KLaTi₂O₆ (space group P4/mmm) (+2.4% shear strain between [100] and [001]) was studied in PBE0, where its calculated band gap E_g equals 4.08 eV.
fcc Ni was studied in EAM (force field), where its bulk modulus B equals 180 GPa. Experiment gives Ni (Fm-3m) a bulk modulus of 183 GPa (fcc, polycrystal).
Within DFT (PBE), FeCo₂PtAl₈ (space group P4/mmm) (at 4 GPa) is found to have a density of states within about 0.4 eV of the Fermi energy of 0.576 states/eV per atom.
TaNbC₂ (space group P6̄) (+1.6% biaxial strain in the (0001) plane) was studied in DFT (PBEsol) (remark: doubtful: the cells may differ in a second way, such as a distortion that only some of them made, so their differences needn't come from the stated change), where its density of states within about 0.4 eV of the Fermi energy equals 0.589 states/eV per atom, its E_strained − E_unstrained equals 8.233 meV/atom and its ⟨σ_∥⟩ (tension positive) equals 6.185 GPa.
CsTlCl₃ (space group Fm3̄m) (-3% biaxial strain in the (001) plane, other dimensions held) was studied in rev-vdW-DF2, where its calculated band gap E_g equals 0.62 eV. As measured, unstrained CsTlCl3 (perovskite) has an optical gap of 2.5 eV (approximate value).
α-Fe₂O₃ (space group R3̄c) (spins ferromagnetic) was studied in hybrid DFT (HSE06), where its net magnetization equals 2.00 μB/atom. In the lab, Fe2O3 (α (hematite), R-3c) shows a saturation moment per atom of 0.002 μB (in a saturating field, along perpendicular to [111], weak ferromagnetic moment of canted antiferromagnet).
Within PBE+D3(BJ), AlBN₂ (space group Cm) is found to have a formation enthalpy of -0.32 eV atom⁻¹.
Within DFT (PBE), TaNbV₂N₄ (space group Pmm2) (+2% biaxial strain in the (001) plane) is found to have a density of states within about 0.2 eV of the Fermi energy of 0.109 states/eV per atom, an E_strained − E_unstrained of 17.41 meV/atom and a ⟨σ_∥⟩ (tension positive) of 13.74 GPa.